Task: estimate the HSE06 on r2SCAN geometries result for cleavage on the (110) plane of BaF2 (space group Fm-3m) (fluorite-type structure, with a stepped cut in a cell of 4.38 × 12.39 Å) (remark: not checked against measurements).
Answer: relaxed cleavage energy (sum over both faces, most stable structure found in r2SCAN) 0.788 J m⁻²

Task: estimate the r²SCAN result for substitutional H on an O site (H_O) in low-density amorphous InGaZnO4 (5.24 g/cm³) (H attached to Ga at a distance of 1.60 Å, q = +1, no O closer to H than the one at 2.80 Å) (remark: a learned potential made the glass; this method's wavenumbers just missed their lab check).
Answer: maximum harmonic vibrational wavenumber of H 1736 cm-1 and net Bader charge of H -0.45 e

Q: What does r2SCAN+rVV10 give for the etch step (*Ge)2(*SiCl)GeCl + Cl2(g) → (*Ge)2GeCl2 + *SiCl2 (Cl2 breaking the Ge-Si dimer bond) on (2×1) Si0.5Ge0.5(100) with one chlorine atom chemisorbed on each atom of the surface dimers (reactant geometry at Ge: r(Ge–Cl) = 2.16, r(Ge–Ge) = 2.44 and 2.45, r(Ge–Si) = 2.47 Å, scissile bond 2.47 Å, A_cell = 1.22 nm²) (remark: a state is metallic, and so sensitive to the k-mesh; one random arrangement of the alloy)?
A: The change in outward dipole moment per cell from the initial surface to the transition state is -0.11 e Å, the TS Hirshfeld charge (reacting Si atom) is 0.11 e and the TS Hirshfeld charge (reacting Ge atom) is 0.11 e.

Task: estimate the r2SCAN+rVV10 result for a gain peak (mostly the O-H stretch of weakly hydrogen-bonded OH bonded to two Hf) in the infrared difference spectrum (after less before, reacting groups only, field normal to the surface, 20 cm-1 line width) of the step O-H* + HfCl4 → O-HfCl3* + HCl on hydroxylated m-HfO2(001) (7.6 μ-OH per nm²) (1.1 nm² supercell) (remark: such values missed their lab check in r2SCAN+rVV10; the product may have lower forms).
Answer: ω_harm 3746 cm-1

Q: What does PBE0-D3(BJ) give for the gas-phase reaction Hf(NMe2)3(OCH2CF3) → Hf(NMe2)3 + OCH2CF3?
A: The interatomic distance from hafnium to the oxygen atom of the leaving ligand in the reactant is 1.960 Å, the overall Wiberg-Mayer bond order between the leaving ligand and the rest of the complex is 0.85, the relaxed stretching force constant of the bond being broken is 305 N/m, the sum of Bader atomic charges over the leaving ligand in the reactant is -0.73 e and the De to unrelaxed fragments is 530 kJ/mol.

Q: What does r²SCAN give for the Σ73 (11 -3 4)[11-2] symmetric tilt grain boundary in bcc Mo (remark: this method missed its lab check)?
A: The grain boundary energy is 2.168 J m⁻² and the Vxs/A is 0.26 Å.

Q: What does PBEsol give for Pca21-phase ZrO2 with aluminum on 6.25% of its cation sites, 1.56% of its O sites vacant to compensate and a further 3.12% vacant without compensation (fully relaxed, one Zr30Al2O61 special quasirandom structure (SQS), single-domain, x_1 along the long axis and x_3 along P, with P referenced to fluorite) (remark: not checked against measurements)?
A: The piezoelectric charge coefficient (d33) is -2.4 pm/V, the piezoelectric charge coefficient (d31) is 0.3 pm/V, the piezoelectric charge coefficient (d32) is -2.6 pm/V, the piezoelectric charge coefficient (d15) is -1.3 pm/V, the piezoelectric charge coefficient (d24) is 15.4 pm/V and the thin-film piezoelectric coefficient d33,f along c, substrate-clamped is -3.29 pm/V.

Q: What does ωB97X-D3(BJ) give for gaseous SnH3(CF3) (name: trihydrido(trifluoromethyl)tin)?
A: The vibrational zero-point energy is 0.933 eV, the lowest normal-mode frequency (harmonic) is 88 cm-1 and the maximum harmonic vibrational wavenumber is 2021 cm-1.

Task: estimate the r2SCAN + a Boltzmann size-effect model result for AlB2-type VB2 (space group P6/mmm) ((10-10) top surface, current along [-12-10], single crystal with fully diffuse surfaces) (remark: not checked against measurements; its bulk resistivity comes from a calculation that missed its lab check).
Answer: resistivity at 295 K for a film thickness of 5 nm 15.9 μΩ·cm, resistivity at 295 K for a film thickness of 10 nm 12.4 μΩ·cm and resistivity at 295 K for a film thickness of 20 nm 10.6 μΩ·cm

Q: What does LC-ωPBE-D3(BJ)/SMD//B3LYP-D4 give for the aqueous oxidation of the Si-Si bond of SiH2-Si on an edge of a ten-atom cage cut from silicon and capped with H, as on a (100) face (a cluster model of silicon) by HO2⁻ (3 further explicit waters, etchant at 1 mol/L, multistep oxidation) (remark: this method missed its lab check)?
A: The ΔGRC relative to isolated reactants (T = 25 °C) is 32.3 kJ/mol, the free energy of the Si–O bond-forming transition state TS1 relative to the isolated reactants at 25 °C is 37.9 kJ/mol, the ΔG(INT) vs. separated reactants (adduct, 25 °C) is 29.8 kJ/mol, the Gibbs free energy of TS2 (Si–O bond formation, Si–Si and O–O bond cleavage) relative to the separated reactants at 25 °C is 71.4 kJ/mol and the Gibbs free energy of the product complex relative to the separated reactants at 25 °C is -444.3 kJ/mol.

Task: estimate the PBEsol result for interstitial-site O at the 70° asymmetric boundary joining (10 -6 -4 1) and (8 -6 -2 -9) grain surfaces in Ru (hcp) (site no. 11 of 137 in order of increasing energy from a machine-learning potential, 0.99 solutes per nm²) (remark: not checked against measurements).
Answer: ΔE_seg (reference: solute at its most stable site in bulk Ru, negative = favourable) -2.24 eV

Q: What does HSE06 give for interstitial H in non-crystalline Ga-Zn oxide of metal ratio Ga:Zn = 5:1 (Δμ = 0 relative to ½H2, EF = CBM, sample 7 with 174 atoms) (remark: a learned potential made the glass; not checked against measurements)?
A: The formation energy E^f[X^q] of the lowest-energy site, q = +1 is -0.05 eV and the minimum formation energy across sites in the -1 charge state, excluding non-hydride configurations at -1 is 0.54 eV.

Q: What does rev-vdW-DF2 give for H substituting for Se in free-standing monolayer 1T-HfSe2 (remark: a shallow level, mostly set by the cell's size; depends on the cell's size; such values missed their lab check)?
A: The (+/0) donor level above the valence band is 0.39 eV, the (+/0) donor level below the conduction band is 0.18 eV and the ε(+1/0) − E_vac is -5.31 eV.

Task: estimate the PBEsol on HSE06 geometries result for interstitial H (charge -1; 2.3 Å into the Al0.25Ga0.75N from the interface at the Ga face (0001) of GaN; nearest its centre are H at 0.0 Å, Ga at 1.8 Å and Ga at 1.8 Å) in a stack of pseudomorphic Al0.25Ga0.75N/GaN(0001) (remark: atoms' shifts narrowly missed their lab check; one small model of the interface; the alloy is an ordered stand-in).
Answer: defect-induced Ga 2p XPS binding energy shift in the initial-state approximation, averaged over 3 atoms located 1.8 Å from the center of the defect -0.71 eV, mean initial-state N 1s core-level shift (CLS) in binding energy due to the defect for 3 atoms at 2.4 Å from its centre (lower in value of 2 inequivalent sets there) -0.80 eV, defect-induced ΔEB(N 1s) (initial state, averaged over 3 atoms 2.4 Å from the defect center, higher of 2 distinct values there) -0.55 eV, defect-induced Ga 2p XPS binding energy shift in the initial-state approximation, averaged over 3 atoms located 2.6 Å from the center of the defect -0.33 eV, defect-induced Ga 2p BE shift in the initial-state approximation (one atom, 3.7 Å from the defect center) -0.47 eV and defect-induced Ga 2p XPS binding energy shift in the initial-state approximation, averaged over 2 atoms located 3.8 Å from the center of the defect -0.47 eV

Q: What does HSE06-D3(BJ)//r2SCAN+rVV10 give for the reaction Al(CH3)2* + F* + CH4(g) → Al(CH3)3* + HF(g) at a top Al atom (originally bonded to 3 O and 3 F) on α-Al2O3(0001) slab with a fluorinated surface holding 15.3 F per nm² (surface unit cell of 1.37 nm²) (remark: not checked against measurements)?
A: The ΔE of ligand uptake is 3.57 eV.

Q: What does optB88-vdW//rev-vdW-DF2 give for cleavage of hydrogen from surface-bound SiH3N(CH3)2, with SiH2N(CH3)2 and H both staying adsorbed, on C54-TiSi2(111) terminated by silicon (remark: the same calculation in rev-vdW-DF2 missed its lab check)?
A: The Ea from the adsorbed reactant is 0.03 eV and the ETS relative to the gas-phase reactant is -0.92 eV.

Task: estimate the HSE06 result for wurtzite Al0.83Sc0.17N with 8.33% Y on the cation sublattice (zero pressure, one Al36Sc8Y4N48 SQS) (remark: this method missed its lab check).
Answer: computed VBM–CBM gap (counting any defect levels) 4.71 eV

Task: estimate the binary-encounter-Bethe (BEB) theory on Hartree-Fock orbitals with an ωB97M-V threshold result for gaseous GaMe2(PH3) (name: dimethyl(phosphine)gallium) (remark: not checked against measurements).
Answer: Maxwellian-averaged ionization rate coefficient at an electron temperature of 2 eV 1.4e-15 m³/s, Maxwellian-averaged ionization rate coefficient at an electron temperature of 3 eV 6.4e-15 m³/s, Maxwellian-averaged ionization rate coefficient at an electron temperature of 5 eV 2.8e-14 m³/s and Maxwellian-averaged ionization rate coefficient at an electron temperature of 10 eV 1.2e-13 m³/s

Task: estimate the HSE06 result for As on N's site next to a vacancy of N in wurtzite GaN (space group P63mc) (charge 0, spin 1/2, about Cs symmetry, nucleus: N with 4 Ga at 1.92 to 1.97 Å, 4.7 Å from the atom with the most spin).
Answer: principal component of A(¹⁴N) with the smallest absolute value 26.0 MHz, principal component of A(¹⁴N) with the second-largest magnitude 26.1 MHz, largest-magnitude principal component of the nitrogen-14 hyperfine interaction 37.5 MHz and part of the ¹⁴N hyperfine constant a_iso due to core-electron spin polarization -3.44 MHz

Q: What does transition-state theory on HSE06-D3(BJ)//r2SCAN+rVV10 give for the reaction O-H* + Ru(EtCp)2 → O-Ru(EtCp)* + EtCpH (Ru(EtCp)2 = bis(ethylcyclopentadienyl)ruthenium) at a full inhibitor layer of butylphosphonic acid (bound by BuPO3H2 + OH* → PC4H10O3* + H2O; 1.4 per nm²), less one molecule per cell, on amorphous WO3 with 4.1 OH/nm² (model of the native oxide on W) (at a gas pressure of 10 Pa, in a 1.46 nm² simulation cell) (remark: not checked against measurements; from a constrained structure, not a true saddle; one patch of a glass that a learned potential made; the separated products may be too high; with estimated vibrations)?
A: The lg(r_net / s⁻¹) per site, competing pathways excluded, T = 150 °C is -7.2, the lg(r_net / s⁻¹) per site, competing pathways excluded, T = 250 °C is -3.2 and the lg(r_net / s⁻¹) per site, competing pathways excluded, T = 350 °C is -2.5.

Task: estimate the r2SCAN+rVV10 result for an O atom (bonded to H and C; accepting an H bond from O, donating an H bond to O) of intact adsorbed tBuCOOH on dehydrated a-SiO2 surface carrying free OH groups (1.4 per nm²) alongside strained, exposed Si atoms (adsorbate coverage of 0.69 per nm²) (remark: one small patch, and a learned potential made the glass; the surface is metastable, as it has a lower form; at best metastable, as a reacted form is lower).
Answer: length of the O–H bond 1.07 Å, length of the O–C bond 1.28 Å, H-to-acceptor distance in the hydrogen bond received from oxygen 2.17 Å, d(H···O) of the donated H-bond 1.39 Å and Δz above the uppermost heavy atom of the adsorbate-free surface -0.4 Å

Task: estimate the harmonic transition-state theory on r2SCAN+rVV10//rev-vdW-DF2 result for Al(CH3)2F* → Al(CH3)2* + F* on W(110) (remark: the same calculation in rev-vdW-DF2 missed its lab check on barriers; a bond is so stretched that an adsorbate may be little more than its pieces).
Answer: log10 kf(200 °C) in s⁻¹ 5.0, log10 kf(300 °C) in s⁻¹ 6.6 and log10 kf(400 °C) in s⁻¹ 7.7

Q: What does r²SCAN give for chlorine at the coincidence-lattice interface between Cu(111) and the N-terminated (000-1) face of wurtzite-structure AlN (1 solute per 0.72 nm², 13:9 surface unit cell match, twist angle 13.9°, AlN strain -2.2% and -2.2%) (remark: not checked against measurements; an idealized interface, with no sites tried inside the AlN; the fracture surfaces are metastable; the conductor would break within itself first)?
A: The surface segregation energy, substitutional solute in bulk Cu to the Cu fracture surface, negative if bound is -4.16 eV.

Q: What does CCSD(T)//ωB97X-D3(BJ) give for TiI3⁻ formation by electron attachment to gas-phase TiI4 with loss of a neutral iodine atom (remark: not checked against measurements; a large triples correction)?
A: The Eth (thermochemical, 0 K) is 0.13 eV.

Task: estimate the rev-vdW-DF2 result for PF3 adlayer on Al-terminated NiAl(100) (1.0 nm² surface supercell) (remark: not checked against measurements).
Answer: average binding energy per adsorbate at 1.0 per nm², with negative meaning bound -2.34 eV, average binding energy per adsorbate at 2.0 per nm², with negative meaning bound -2.27 eV and average binding energy per adsorbate at 3.0 per nm², with negative meaning bound -2.21 eV

Task: estimate the r²SCAN result for an O atom (bonded to 1 In and 2 Ga; 1.59 Å from the defect) at interstitial H (charge -1; as a hydroxyl; nearest metals Ga at 2.5 Å, Ga at 2.6 Å, Ga at 2.6 Å, In at 2.7 Å and Ga at 3.4 Å) in amorphous oxide with a metal composition of In:Ga:Zn = 1:2:1 (remark: not checked against measurements; a learned potential made the glass; metals trap two of the electrons, and in HSE06 such forms are almost never as stable as charge +1; includes a lasting rearrangement of the glass; without the cell's charged background, about 0.2 eV higher per unit of positive charge; with the core hole its sign may differ).
Answer: initial-state O 1s core-level binding energy shift relative to the O average in the defect-free film 0.36 eV and O 1s binding energy shift in the initial-state approximation, relative to the same atom without the defect 0.45 eV

Q: What does LDA give for KTaO3 perovskite ((001) film at +3% biaxial strain, space group Amm2, pseudocubic axes a ≤ b, single domain at 0 K and fixed strain) (remark: the same calculation in r2SCAN+rVV10 missed its lab check; the cell is polar, so this may be a frozen ferroelectric's response; the soft mode is very sensitive to the pseudopotentials)?
A: The orientationally averaged static dielectric constant is 30.6, the static dielectric constant perpendicular to the film is 33.2, the static dielectric constant ε0 in the a direction is 29.3, the zero-frequency dielectric constant for E ∥ b is 29.4 and the static εr along c is 33.2.

Task: estimate the r2SCAN-D4/SMD//B3LYP-D4 with no outer waters result for the aqueous conversion of [Hf(HO2)(O2)(OH)3(H2O)]²⁻ (distorted pentagonal bipyramidal, singlet, ligand bound by 3 O, protonated at O) to [Hf(HO2)2(OH)4]²⁻ (octahedral, singlet, ligand bound by 2 O, protonated at O ×2) (balanced by liquid water; ligand, in any protonation state: peroxide) (remark: not checked against measurements).
Answer: ΔG⦵ at 25 °C 5.7 kJ/mol

Q: What does HSE06-D3//r2SCAN+rVV10 give for CO on clean Si(100)-p(2×2) with buckled dimers (molecular adsorption, coverage 0.85 nm⁻²) (remark: the same calculation in r2SCAN+rVV10 missed its lab check)?
A: The electronic adsorption energy ΔE_ads, exothermic negative is -0.95 eV.

Q: What does HSE06 give for missing O atom near the interface of amorphous Al2O3 with amorphous InGaZnO4 (a-Al2O3 side, 1.4 Å from interface 2, site with 3 Al nearest neighbors) (remark: one site in one model; one charge is only metastable; a nearby site is lower; a lower state of another sort isn't counted; not converged with the cell's size; a lower structure may be missing; this method missed its lab check; includes rebonding)?
A: The mass-weighted distortion ΔQ (+2/0) is 16.2 amu^½ Å.

Q: What does LDA give for the polar Pca2₁ phase of ZrO2 with 6.25 cat.% Ce (epitaxially strained to the (111) plane of the polar phase at -3% biaxial strain, in its own lowest-energy orientation, single Zr30Ce2O64 SQS) (remark: not checked against measurements)?
A: The min(apc, bpc, cpc) is 5.005 Å, the length of the middle pseudocubic axis is 5.022 Å and the longest edge of the pseudocubic cell is 5.155 Å.

Q: What does B2GP-PLYP-D3(BJ)//ωB97X-D3(BJ) give for gaseous MnBr(CO)5 (name: bromopentacarbonylmanganese) (remark: not checked against measurements; spin-contaminated)?
A: The AEA is 1.50 eV and the vertical detachment energy of the anion is 2.21 eV.